Calculated properties

## non-crystalline In–Ga–Zn oxide with [In]:[Ga]:[Zn] = 1:1:4, O atom (bonded to 4 Zn; 2.65 Å from the defect) at interstitial H (charge -1; as H on metal; nearest metals Zn at 1.9 Å, In at 1.9 Å, Zn at 2.2 Å, Zn at 2.5 Å and Zn at 3.2 Å)
HSE06 on r²SCAN geometries results
remark: such values missed their lab check; a learned potential made the glass; usually not the lowest form at this charge; includes a lasting rearrangement of the glass
quadrupole coupling C_Q of ¹⁷O: 1.55 MHz

## amorphous In-Ga-Zn oxide (In:Ga:Zn = 3:2:1), O atom (bonded to 2 In and 1 Zn; to 2 In and 2 Zn without the defect; 2.70 Å from the defect) at an O vacancy (charge 0; the missing O was bonded to 1 In, 1 Ga and 2 Zn; nearest metals Ga at 1.7 Å, Zn at 2.0 Å, In at 2.4 Å, Zn at 2.5 Å and Ga at 3.2 Å)
HSE06 on r²SCAN geometries results
remark: such values missed their lab check; a learned potential made the glass
quadrupole coupling C_Q of ¹⁷O: 5.36 MHz

## non-crystalline In-Zn oxide of metal composition In:Zn = 2:1, O atom (bonded to 3 In and 1 Zn; 3.46 Å from the defect) at an O vacancy (charge +2; the missing O was bonded to 1 In and 3 Zn; nearest metals Zn at 1.8 Å, Zn at 2.0 Å, In at 2.7 Å, Zn at 2.7 Å and In at 3.3 Å)
HSE06 on r²SCAN geometries results
remark: such values missed their lab check; a learned potential made the glass
quadrupole coupling C_Q of ¹⁷O: -3.58 MHz

## amorphous In-Ga-Zn oxide (In:Ga:Zn = 2:1:2), O atom (bonded to 2 In, 1 Ga and 1 Zn at 2.01 to 2.27 Å), defect-free, quenched sample 5
r²SCAN with semicore states results
remark: such values missed their lab check; a learned potential made the glass; the sign means little, as η is near 1
quadrupole coupling C_Q of ¹⁷O: -1.96 MHz